RPA+rSE@PBEsol//r²SCAN+rVV10 predicts that HfCl4 adsorbed on an amorphous SiO2 surface carrying 4.1 F per nm² (adsorbed without dissociation, 0.69/nm²) (remark: not checked against measurements; one small patch, and a learned potential made the glass; the surface is metastable, as it has a lower form) has an E_slab+ads − E_slab − E_ads,free of -0.58 eV.
DFT-r2SCAN gives an O atom (bonded to 2 In and 1 Ga; 2.46 Å from the defect) at interstitial H (charge +1; as a hydroxyl; nearest metals Ga at 2.3 Å, Ga at 2.4 Å, Ga at 2.5 Å, In at 3.1 Å and In at 3.2 Å) in a-In-Ga-O (cation ratio In:Ga = 1:5) (remark: such values missed their lab check; a learned potential made the glass) a ¹⁷O quadrupole coupling constant (C_Q) of 5.08 MHz and a η (EFG) of 0.80.
rev-vdW-DF2 with HSE06 band edges predicts that the Ni_In defect in bixbyite In2O3 [Ia-3] (Wyckoff 8a site with 6 O neighbours, mean distance 2.18 Å, chemical potentials set to the elemental phases) (remark: not checked against measurements) has a midgap formation energy of 1.98 eV and a most stable charge state with the Fermi level at midgap of 1 e.
PBEsol on HSE06 geometries predicts that N_O–Va_O in ZnGaInO4 [P2/m] (Ga and Zn ordered in rows, charge 0, spin 1/2, on the O site with 2 Ga and 2 Zn at a mean 1.99 Å and the O site with 2 Ga and 2 Zn at a mean 2.03 Å, about C1 symmetry, nucleus: Ga with 4 O at 1.90 to 2.07 Å, with the most spin) (remark: this charge is never the stable one; the isotropic part lacks core polarization) has an A_iso(⁶⁹Ga) of 1280 MHz and a ⁶⁹Ga anisotropic hyperfine parameter b (A∥ = a + 2b) of 35.8 MHz.
CCSD(T)//ωB97X-D3(BJ) predicts that the reaction IrF4(g) + e⁻ → IrF3⁺(g) + F(g) + 2e⁻ (remark: not checked against measurements; includes a large, rough spin-orbit shift; a ground state's spin is unsure) has a thermochemical threshold Eth(0 K) of 14.63 eV.
DFT-r2SCAN gives C_Si–H_i in Si-I (energetically preferred configuration in each charge state) (remark: one charge would lose its carrier to a band) a (0/+) CTL above the VBM of -0.02 eV, a pressure coefficient of the (+1/0) charge transition level with respect to the valence band edge of -3 meV/GPa and a pressure coefficient of EC − ε(+1/0) of -15 meV/GPa.
r²SCAN + T-matrix and Boltzmann transport gives the W_Hf defect in monoclinic HfO2 (charge state +2, free-carrier scattering neglected, defect concentration 1 × 10²⁰ cm⁻³, directionally averaged) (remark: this method missed its lab check on dopants that give free carriers; the defect's scattering is probably a little low; the change in the bonds probably reaches beyond the atoms calculated; the host's anharmonic force constants fit less well than usual) a κ_lat at 300 K with boundary scattering (L = 20 nm) of 5.03 W/(m·K), a κ_lat at 300 K with boundary scattering (L = 100 nm) of 7.75 W/(m·K) and a κ_lat at 300 K with boundary scattering (L = 1000 nm) of 10.7 W/(m·K).
scalar-relativistic r²SCAN predicts that a two-atom system of uncharged C and Nb in free space (lowest electronic state identified) has an energy of the highest occupied orbital at an internuclear distance of 1.5 Å of -3.79 eV.
a collision-limit estimate on ωB97M(2)//PBE0-D3(BJ) gives the gas-phase reaction [Li(OEt)]2 → 2 Li(OEt) (remark: not checked against measurements) a log10 of the upper limit to the high-pressure-limit rate constant (s⁻¹) at 200 °C of -7.5, a log10 of the upper limit to the high-pressure-limit rate constant (s⁻¹) at 300 °C of -2.9 and a log10 of the upper limit to the high-pressure-limit rate constant (s⁻¹) at 400 °C of 0.3.
transition-state theory on optB88-vdW//r²SCAN+rVV10 predicts that tricarbonyl(trimethylenemethane)ruthenium adsorbed on a full inhibitor layer of butylphosphonic acid (bound by BuPO3H2 + OH* → PC4H10O3* + H2O; 5.4 per nm²) on amorphous Al2O3 with 7.2 OH per nm² (1.11 nm² cell, gas at 10 Pa) (remark: not checked against measurements; one patch of a glass that a learned potential made; the reference layer relaxed to a lower form; the slab has a lower form; with estimated vibrations) has a common logarithm of the fraction of sites occupied by the intact molecule at equilibrium at 250 °C, disregarding reactions of -7.3.
HSE06 (partly with r²SCAN force constants) + T-matrix and Boltzmann transport predicts that the Sn_Al defect in cubic AlSb (charge state +1, free-carrier scattering neglected, defect concentration 1 × 10²⁰ cm⁻³) (remark: the same calculation in r2SCAN missed its lab check on dopants that give free carriers; the defect's scattering is probably a little low) has a κ_lat at 300 K with boundary scattering (L = 20 nm) of 5.23 W/(m·K), a κ_lat at 300 K with boundary scattering (L = 100 nm) of 11.9 W/(m·K) and a κ_lat at 300 K with boundary scattering (L = 1000 nm) of 22.4 W/(m·K).
TASK on r²SCAN geometries gives ZnO (P63mc) with Y on 2.78% of the Zn sites (1.2×10²¹ cm⁻³) (periodic array of neutral dopants, at the undoped r2SCAN lattice, no spin-orbit coupling) (remark: not checked against measurements) an EF relative to the CB edge of 1.124 eV.
DFT-r2SCAN gives an In atom (bonded to 5 O at 2.06 to 2.38 Å) in amorphous In-Ga-Zn oxide (In:Ga:Zn = 5:1:6) (defect-free, quenched sample 2) (remark: such values missed their lab check, which had only other elements; a learned potential made the glass) a QCC C_Q for In-115 of -307 MHz and a η (EFG) of 0.60.
PBE0-D3(BJ)//ωB97X-D3(BJ) predicts that the gas-phase dissociative electron attachment e⁻ + Si(nBu)F2 → Si(nBu)F + F⁻ (remark: not checked against measurements) has a thermochemical threshold Eth(0 K) of 2.00 eV.
DFT-HSE06 gives the Va_As defect in zinc-blende GaAs (total magnetization (μB): 0 for q = +1, 1 for q = 0) (remark: one charge is never the lowest (negative U); such values missed their lab check) an emission bandwidth at 0 K for hole capture by a center of charge 0 of 0.13 eV.
r²SCAN-D4/SMD//B3LYP-D4 gives In–P bond cleavage in InCl2(H2O)-PH2 (a cluster model of InP) by HBr in aqueous solution (extra explicit H2O: 3, etchant: 1 mol/L, preassociated, pathway: metal binds incoming ligand first) (remark: this method missed its lab check; includes the metal's uptake of water; the metal may hold too few waters) a Gibbs free energy of association of the separated reactants into the reactant complex at 25 °C of 12.9 kJ mol⁻¹, a Gibbs energy of activation Δ‡G for TS1 measured from the isolated reactants (formation of the In-Br bond, 25 °C) of 24.5 kJ mol⁻¹, a Gibbs free energy at 25 °C of intermediate Int1 (after the metal binds a new ligand other than water, before bond cleavage) referenced to the infinitely separated reactants of -13.0 kJ mol⁻¹, a ΔG‡(TS2, H transfer) measured from the separated reactants at 25 °C of 23.9 kJ mol⁻¹, a relative Gibbs energy ΔG of INT2 (bond uncleaved, incoming non-water group bound to the metal, 25 °C, separated reactants as zero) of -21.1 kJ mol⁻¹ and a Gibbs free energy change from the isolated reactants to transition state 3 (indium–phosphorus bond scission) at 25 °C of -9.8 kJ mol⁻¹.
transition-state theory with Eckart tunneling on r²SCAN-D4//ωB97X-D3(BJ) predicts that the gas-phase oxidative addition MoCp2 + CH4 → MoH(CH3)Cp2 (remark: the same calculation in ωB97M-V missed its lab check on rates; needs a change of spin, so may be far slower; may be far slower at low pressure) has a log10(k∞/cm³ molecule⁻¹ s⁻¹) at 100 °C on the singlet surface of -21.7, a log10(k∞/cm³ molecule⁻¹ s⁻¹) at 200 °C on the singlet surface of -20.1, a log10(k∞/cm³ molecule⁻¹ s⁻¹) at 300 °C on the singlet surface of -19.0 and a log10(k∞/cm³ molecule⁻¹ s⁻¹) at 400 °C on the singlet surface of -18.2.
HSE06 on r²SCAN geometries predicts that an In atom (bonded to 5 O at 2.07 to 2.32 Å) in amorphous In-Ga-Zn-O (In:Ga:Zn = 2:1:2) (quenched sample no. 1, free of defects) (remark: such values missed their lab check, which had only other elements; a learned potential made the glass) has a QCC C_Q for In-115 of 266 MHz.
RPBE predicts that nitrogen impurity at the Σ5 (210)[001] symmetric tilt boundary in fcc copper (segregant areal density 1.17 nm^-2) (remark: the same calculation in r2SCAN missed its lab check) has a strongest-binding-site segregation energy, relative to the most stable site in bulk Cu (negative if bound) of -0.61 eV.
one-shot HSE06 on r²SCAN+rVV10 orbitals and geometries gives a free-standing rutile (P42/mnm) TiO2(110) slab with 4 cation layers (2 adsorbed HF per face in a 2×1 cell (38 Å²)) (remark: not checked against measurements; these methods wrongly put other TiO2 phases below rutile) an energy relative to bulk rutile (P42/mnm) and isolated HF at 0 K of -133.8 meV per cation.
ωB97X-D3(BJ) gives gaseous In(CH2SiMe3)Cl2⁺ (doublet, cation of: dichloro(trimethylsilylmethyl)indium) a Hirshfeld partial charge on indium of 0.71 e, a Hirshfeld charge on the trimethylsilylmethyl ligand of 0.55 e, a partial charge per Cl atom (Hirshfeld) of -0.13 e, a Hirshfeld spin population on the In atom of 0.11, a Hirshfeld spin population on the trimethylsilylmethyl ligand of 0.77 and a spin population (Hirshfeld) of each chlorine atom of 0.06.
ωB97M-V//ωB97X-D3(BJ) gives gaseous W(CF3)F4 (name: tetrafluoro(trifluoromethyl)tungsten) (remark: not checked against measurements) an EA_adiab of 3.04 eV.
ωB97X-D3(BJ) predicts that gaseous TaCl4(NH2)⁻ (doublet, anion of: amidotetrachlorotantalum) has a zero-point energy correction of 0.832 eV, a smallest harmonic wavenumber of 77 cm⁻¹ and a highest harmonic frequency ω_max of 3650 cm⁻¹.
DFT-r2SCAN predicts that Al_Hf in a stack of (001)-oriented m-HfO2 between (001)-oriented TaN electrodes (within the monoclinic HfO2 layer, d = 8.8 Å from the electrode's outermost plane, interface 2, 7 O neighbours, 7.5×10¹³ cm^-2) (remark: one site in one model; far spins add noise; not checked against measurements) has a defect formation energy with EF at the electrode's Fermi level, referenced to bulk fcc Al and hcp Hf of 1.52 eV.
r²SCAN+rVV10 predicts that an O atom (bonded to C; one of 3 alike) of gaseous tricarbonyl(2,3-dimethylbutadiene)ruthenium (Ru(dmbd)(CO)3) (free gas-phase molecule) has a bond length d(O-C) of 1.15 Å.
DFT-r2SCAN predicts that C_N–O_N in beta-Si3N4 (charge 0, Cs symmetry, atom: the defect's C, with 3 Si as neighbours) has an on-site force constant along the stiffest axis (all other atoms fixed) of 52.2 eV/Å², a middle eigenvalue of the on-site force-constant matrix with all other atoms held fixed of 40.0 eV/Å² and a self-force constant along the softest principal axis with the rest of the lattice frozen of 7.08 eV/Å².
optB88-vdW//rev-vdW-DF2 gives the reaction CH3C(CH3)CHC(CH3)CH3* → Hdmpd* + H* on Ru(0001) (Hdmpd: 2,4-dimethyl-1,3-pentadiene) (remark: not checked against measurements) a reaction energy at infinite separation of the adsorbed species of -0.38 eV.
B2GP-PLYP-D3(BJ)//ωB97X-D3(BJ) gives the gas-phase dissociative ionization e⁻ + PMe2(NHtBu) → PMe(NHtBu) + CH3⁺ + 2 e⁻ (remark: not checked against measurements) a thermochemical threshold Eth(0 K) of 12.62 eV.
B2GP-PLYP-D3(BJ)//ωB97X-D3(BJ) predicts that the MnOBr⁺ (rearranged) + Br + 2e⁻ channel in the electron ionization of gas-phase MnOBr2 (remark: not checked against measurements; spin-contaminated) has a thermochemical threshold Eth(0 K) of 11.18 eV.
HSE06 (partly with r²SCAN force constants) + T-matrix and Boltzmann transport predicts that the Si_N defect in hexagonal GaN (charge state -1, free-carrier scattering neglected, defect concentration 1 × 10²⁰ cm⁻³, directionally averaged) (remark: the same calculation in r2SCAN missed its lab check on dopants that give free carriers; the defect's scattering is probably a little low; the change in the bonds probably reaches beyond the atoms calculated) has a κ_lat at 300 K with boundary scattering (L = 20 nm) of 16.0 W/(m·K), a κ_lat at 300 K with boundary scattering (L = 100 nm) of 35.1 W/(m·K) and a κ_lat at 300 K with boundary scattering (L = 1000 nm) of 69.7 W/(m·K).
DFT-PBEsol predicts that a single Ru adatom on In-substituted W(110) (In in 1/4 of the top layer) (remark: the same calculation in r2SCAN+rVV10 missed its lab check on metal adatoms; the added element's arrangement is assumed) has an atomic adsorption energy with respect to the isolated atom (negative means binding) of -7.068 eV.
HSE06 ΔSCF on r²SCAN geometries gives C_O–H_i in ZrHfO4 [Pc] (polar orthorhombic phase, Hf and Zr in alternate (001) planes, charge +3, on the O site with 2 Zr at 2.04 to 2.16 Å and 1 Hf at 2.13 Å, atom: C with 1 H at 1.09 Å, 2 O at 1.45 to 1.46 Å, 1 Hf at 2.22 Å and 2 Zr at 2.54 to 2.65 Å, part of the defect) (remark: such values missed their lab check) a C 1s core-level shift with respect to C_O in the -2 charge state of 7.49 eV.